The reaction Si-C + HF → Si-F + H-C of one molecule with one Si-C bond in amorphous silicon oxycarbide with 9% C and no H (modelled as Si42C10O64) (at one 1.89 Å bond picked as typical, with the attacked Si bonded to 2 O and 2 C, and the leaving C to 4 Si at angles of 82°, 112° and 120° to the bond) was studied in r2SCAN+rVV10 (remark: this method missed its lab check on reaction energies; the glass is a bond-switching model), where its reaction energy (from the free gas and the empty glass, negative if favourable) equals -0.40 eV.